Simulation summary

[G0W0 from r2SCAN (with r2SCAN's spin-orbit coupling added)] AgZn2InTe4 (I-42m): theoretical excess of the least direct gap over the band gap by G0W0 with spin-orbit coupling = 0.00 eV